nitrogen vacancy near the interface of silicon (001) with Si4O5N2, 1.9 Å into the amorphous Si4O5N2 from interface 2, at a site bonded to 3 Si, Fermi level at the VBM of Si, against N2 molecules
functional: HISS
remark: one site in one model; a lower state of another sort isn't counted; not checked against measurements
formation energy (charge 0): 5.22 eV

the gas-phase dissociative ionization e⁻ + Ta(NMe2)4 → Ta(NMe2)3⁺ + NMe2 + 2 e⁻
functional: PBE0-D3(BJ)//ωB97X-D3(BJ)
remark: not checked against measurements
thermochemical threshold energy at 0 K: 8.41 eV

bare Si(100)-p(2×2) surface with asymmetric dimers, one impact of a neutral 5 eV H atom, incident along the normal, on a line that passes 1.79 Å from Si at the top and 0.84 Å from Si 1.4 Å below the top, slab at 0 K, depths below the host's highest atom, negative above it
functional: r2SCAN molecular dynamics
remark: the total energy wasn't well conserved; one trajectory, not a mean
kinetic energy of the projectile (at 104.1 fs): 2.39 eV

near-interface Si_Ga plus H in an a-Al2O3/a-InGa3Zn2O8 stack, 2.0 Å into the amorphous InGa3Zn2O8 from interface 1
functional: DFT-r2SCAN
remark: one site in one model; one charge is only metastable; the glass itself may hold the carrier; the passivant doesn't stay bonded at the defect; includes a wider rearrangement of the stack; its depth differs with its charge; the same calculation in HSE06 missed its lab check
transition level above valence band of amorphous InGa3Zn2O8 (+2/0): 2.07 eV

second activated complex formed as water breaks the Si–N bond of Si(NHSiH3)2F-NHSiH3 (a cluster mimicking silicon nitride) with the help of HF in an aqueous medium, 3 further explicit waters, etchant at 1 mol/L, associative path; at this point: 2 H transfers
functional: B3LYP-D4/C-PCM
Si-N distance (bond to the leaving group): 1.734 Å
magnitude of the imaginary frequency: 560 cm-1

gas-phase reaction [Hf(SMe)4]2 → 2 Hf(SMe)4
functional: r2SCAN-D4//PBE0-D3(BJ)
remark: not checked against measurements
dissociation enthalpy at 298 K: 158.8 kJ/mol

the aqueous reaction H2O2 + GeF(GeH3)3 → H2O + GeF(GeH3)2(OGeH3), undissociated molecules at 1 mol/L in pure water, no explicit solvent
functional: DLPNO-CCSD(T)/CBS//B3LYP-D4 plus ωB97M-V/SMD solvation
remark: checked against only a few measurements
Gibbs energy of reaction at 25 °C: -371.9 kJ/mol

the reaction cyclo[CH(O)CHCH2CH2CHCH]* → chd* + O* on Ir(211), chd: 1,3-cyclohexadiene
functional: harmonic transition-state theory on rev-vdW-DF2
remark: this method missed its lab check on barriers
log10 of the forward rate constant in s⁻¹ (200 °C): 3.3
log10 of the forward rate constant in s⁻¹ (300 °C): 5.0
log10 of the forward rate constant in s⁻¹ (400 °C): 6.2
log10 of the backward rate constant in s⁻¹ (300 °C, per site at unit coverages): -9.5

wet-etch step in which aqueous H3PO4 breaks the Si-O bond of SiH(OH)2-OSiH3 (a cluster representing HSQ), 3 further explicit waters, etchant at 1 mol/L, an alternative to the lowest path found, associative path
functional: r2SCAN-D4/SMD//B3LYP-D4
remark: this method missed its lab check
Gibbs energy barrier at 25 °C (largest rise from the reactants or any minimum reached first): 58.3 kJ/mol

a-InGaZnO4 model prepared by cooling at 3 K/ps, Zn atom (neighbours O at 1.94, 2.00, 2.01 and 2.16 Å; H at 1.69 Å; nearest metal Zn at 2.90 Å; 1.69 Å from the defect) at interstitial H (charge 0; as H on metal; nearest metals Zn at 1.7 Å, Ga at 2.1 Å, Zn at 2.8 Å, Ga at 3.2 Å and In at 3.4 Å)
functional: LAK on r2SCAN geometries
remark: a learned potential made the glass; the isotropic part lacks core polarization; this form is never the stable one in HSE06
isotropic ⁶⁷Zn hyperfine coupling: -17.4 MHz
principal ⁶⁷Zn hyperfine value (smallest in size): 4.7 MHz
principal ⁶⁷Zn hyperfine value (middle in size): -19.2 MHz
principal ⁶⁷Zn hyperfine value (largest in size): -37.9 MHz

aqueous [Zn(NH3)2(OH)(H2O)2]⁺, trigonal bipyramidal, singlet
functional: B3LYP-D4/C-PCM with no outer waters
highest harmonic wavenumber: 3835 cm-1

Al3Li [Pm-3m], Al vacancy
functional: LAK + defect scattering theory
remark: not checked against measurements
residual resistivity in the dilute limit: 6.75 μΩ cm per at.%

a-HfO2 (6.7 OH/nm²), HfCl4 adsorbed on a full inhibitor layer of methanesulfonic acid (bound by MeSO3H + OH* → CH3SO3* + H2O; 4.2 per nm²), less one molecule per cell,, 1.19 nm² cell
functional: HSE06-D3(BJ)//r2SCAN+rVV10
remark: not checked against measurements; includes a rearrangement of the surface; one patch of a glass that a learned potential made; the reference layer relaxed to a lower form
molecular adsorption energy (negative if bound): -1.33 eV

gas-phase abstraction Cu(iPr-amd) + H → Cu(CH3CH(CH2)NC(CH3)NCH(CH3)CH3) + H2, iPr-amd: N,N'-diisopropylacetamidinate
functional: r2SCAN-D4//ωB97X-D3(BJ)
remark: the same calculation in ωB97M-V missed its lab check on transition metals' reaction enthalpies
reaction enthalpy at 298 K: -85.1 kJ/mol

Ni(cyclo[CCHCHCHCH]) adsorbed on Al/Ni-terminated NiAl(110) precovered with 1.8 Ni(Cp) per nm², 1.64 nm² cell
functional: optB88-vdW//rev-vdW-DF2
remark: the same calculation in rev-vdW-DF2 missed its lab check on clean surfaces
formation energy (against Ni(s), CH4(g) and H2(g)): 6.25 eV

symmetric Σ13 (431) [-111] tilt boundary in face-centered cubic silver
functional: RPBE
remark: the same calculation in r2SCAN missed its lab check
grain boundary energy: 0.428 J/m²

S replacing Si at the (131) twin boundary of C54-type TiSi2, 1.37 solute atoms per nm², with a the shortest axis and c the longest
functional: r2SCAN + Landauer transport
remark: this method missed its lab check on pure metals' clean boundaries; may not be converged
specific resistance added to the clean boundary's: 0.22 fΩ m²
specific resistance: 2.16 fΩ m²
mean electron reflection probability: 57.4 %
Landauer conductance per area: 0.2659 ×10¹⁵ S/m²

gas-phase EI fragmentation pathway SiCl(OSiH3) + e⁻ → [SiCl]⁺ + SiH3O + 2e⁻
functional: PBE0-D3(BJ)//ωB97X-D3(BJ)
remark: not checked against measurements
thermochemical threshold energy at 0 K: 12.70 eV

formation of the H⁺ fragment ion from gaseous P(O)H⁺ by neutral loss of PO
functional: ωB97M-V//ωB97X-D3(BJ)
remark: not checked against measurements
dissociation energy at 0 K: 5.96 eV

amorphous-phase Ga2O3, Ga atom (bonded to 5 O at 1.86 to 2.24 Å), defect-free, quenched sample 4
functional: HSE06 on r2SCAN geometries
remark: such values missed their lab check; a learned potential made the glass
quadrupole coupling C_Q of ⁷¹Ga: -18.1 MHz

surface reaction CF3C(O)CC(CF3)O_ads → CC(CF3)O_ads + CF3CO_ads over Rh(111)
functional: RPBE//rev-vdW-DF2
remark: not checked against measurements
reaction energy (each species adsorbed separately): -0.13 eV

GaN (wurtzite), Sc content 25% of cation sites, stress-free, one quasi-random Ga36Sc12N48 cell
functional: DFT-PBEsol
lattice constant a: 3.268 Å
lattice constant c: 5.197 Å

surface reaction CH3NCH_ads → CH2NCH_ads + H_ads on IrAl(110), Al/Ir termination
functional: harmonic transition-state theory on r2SCAN+rVV10//rev-vdW-DF2
remark: the same calculation in rev-vdW-DF2 missed its lab check on barriers
log10 of the forward rate constant in s⁻¹ (200 °C): 1.9
log10 of the forward rate constant in s⁻¹ (300 °C): 3.7
log10 of the forward rate constant in s⁻¹ (400 °C): 5.0
log10 of the backward rate constant in s⁻¹ (300 °C, per site at unit coverages): 5.9

model SiOCH: methylated a-SiO2, 2.8 Si-CH3 nm⁻², 1.4 OH nm⁻², inhibitor layer of acetic acid (bound by AcOH + OH* → C2H3O2* + H2O), 1.45 nm² cell
functional: rev-vdW-DF2//r2SCAN+rVV10
remark: r2SCAN+rVV10 missed its lab check on layers' densities and losses; another form might fill its gaps; one patch of a glass that a learned potential made; the slab may have a lower form
saturation coverage (until sites run out or further molecules gain over 0.6 eV less than the first): 0.7 molecules per nm²

gaseous W(NH3)⁻, sextet, in loosely held pieces, anion of: amminetungsten
functional: ωB97X-D3(BJ)
zero-point energy: 0.951 eV
lowest harmonic wavenumber: 60 cm-1
highest harmonic wavenumber: 3563 cm-1

Cu(hfac)(vtms) adsorbed on Cu(111), hfac: hexafluoroacetylacetonate, vtms: vinyltrimethylsilane, SiC5H12
functional: optB88-vdW//rev-vdW-DF2
remark: the same calculation in rev-vdW-DF2 missed its lab check on binding energies
harmonic free energy of adsorption at 10 Pa (200 °C): -0.22 eV
harmonic free energy of adsorption at 10 Pa (300 °C): 0.06 eV
harmonic free energy of adsorption at 10 Pa (400 °C): 0.33 eV

monocation [Fe(H3SiO4)(H2O)5]⁺ in water solution, octahedral, quintet, ligand bound by 1 O, protonated at O ×3; ligand, in any protonation state: silicate
functional: ωB97M-V/SMD//B3LYP-D4 with no outer waters
Wiberg bond order from Fe to the ligand's O: 0.30
lowest Wiberg bond order from Fe to water: 0.12
highest Wiberg bond order from Fe to water: 0.15

the gas-phase reaction WO2Br → WO2 + Br
functional: PBE0-D3(BJ)
remark: not checked against measurements
reaction enthalpy at 298 K: 410.5 kJ/mol
reaction entropy at 298 K and 1 bar: 109 J/(mol K)

clean Si(001)-2×1, with its top layer of Ge, reaction Si (second layer) + Ge (top layer) → Si (top layer) + Ge (second layer) (direct exchange between the top two layers; the two bonded atoms swap places directly, with no adatom or vacancy to help), 2.36 nm² cell
functional: transition-state theory on r2SCAN+rVV10
remark: not checked against measurements
log10 of the rate constant of crossing the barrier in s⁻¹ (400 °C): 0.2
log10 of the rate constant of crossing the barrier in s⁻¹ (600 °C): 3.3
log10 of the rate constant of crossing the barrier in s⁻¹ (800 °C): 5.3
log10 of the rate constant of crossing the barrier in s⁻¹ (1000 °C): 6.6

self-trapped holes (a peroxide at charge +2) in amorphous In-Ga-Zn oxide (In:Ga:Zn = 2:1:1), Fermi level at the conduction band minimum, against the perfect film
functional: DFT-r2SCAN
remark: a learned potential made the glass; not checked against measurements, and a related check on crystals missed
standard deviation over sites at the top of the valence band of the formation energy (charge +2): 0.30 eV

β-Si3N4(0001) with 6.0 NH2 and 6.0 NH per nm², etch step (*N)2(*NH)SiBr + HF(g) → (*N)2SiBrF···*NH2 (HF adding across the Si-N back bond (to *NH)), 1.50 nm² cell
functional: RPBE//r2SCAN+rVV10
remark: not checked against measurements
adsorption energy before reaction (negative if bound): -0.33 eV

isolated system of one neutral sodium atom and one neutral xenon atom, lowest electronic state found, head-on collision, by centre-of-mass energy
functional: scalar-relativistic MP2
remark: not checked against measurements; the basis may hold a barely bound electron too tightly
distance of closest approach (at 3000 eV): 0.350 Å